| crystal | system | functional | remark | result |
|---|---|---|---|---|
| clean Ru(0001) | reaction Hf(NMe2)4 → C8H23HfN4* + H* (by C-H scission; Hf(NMe2)4 = tetrakis(dimethylamido)hafnium) at a full inhibitor layer of aniline (bound by aniline → C6H6N* + ½ H2; 1.9 per nm²), less one molecule per cell,, cell footprint 1.57 nm² | rev-vdW-DF2//r2SCAN+rVV10 | not checked against measurements | transition-state energy referenced to the reactants at infinite separation -1.86 eV; activation energy E_a referenced to the adsorbed state 0.46 eV; shift of the transition-state energy by the inhibitor, inhibited less uninhibited surface, each at its best site 0.98 eV; reaction energy with the products still adsorbed, referenced to the separated reactants -2.87 eV |
| monoclinic (P21/c) ZrO2 with Al on 6.25% of the cation sites and compensating vacancies on 1.56% of the O sites | clamped to the polar phase's (111) plane at +2% biaxial strain, in its own lowest orientation, one quasi-random Zr30Al2O63 cell | PBEsol | not checked against measurements | short lattice constant of the pseudocubic cell 4.954 Å; intermediate pseudocubic lattice parameter 5.114 Å; max(a_pc, b_pc, c_pc) 5.292 Å |
| beta-silicon nitride | interstitial O atom neighboring a P dopant on a Si site, energetically preferred configuration in each charge state | HSE06 | the pair may not be bound; not checked against measurements | hydrostatic strain-induced shift in formation energy for charge state q = +1 at ΔV/V = -1.5%, with E_F at the valence band maximum 84 meV; hydrostatic strain-induced shift in formation energy for charge state q = +1 at ΔV/V = +1.5%, with E_F at the valence band maximum -92 meV; ΔE_form (+2% biaxial strain, (001) plane, q = +1, E_F at VBM) -349 meV; change in defect formation energy at -1% strain under uniaxial stress along [100] for charge state +1, most favorable orientation, Fermi level at the VBM -29 meV; change in defect formation energy at +1% strain under uniaxial stress along [100] for charge state +1, most favorable orientation, Fermi level at the VBM -170 meV |
| neutral Fe atom interacting with a neutral Br atom in vacuum | lowest state found, E(AB) − E(A) − E(B) | scalar-relativistic LDA | not checked against measurements | V(r = 0.6 Å) 819.7 eV; V(r = 0.7 Å) 480.5 eV; V(r = 0.8 Å) 285.9 eV; V(r = 0.9 Å) 169.7 eV; V(r = 1 Å) 102.2 eV; V(r = 1.1 Å) 62.76 eV |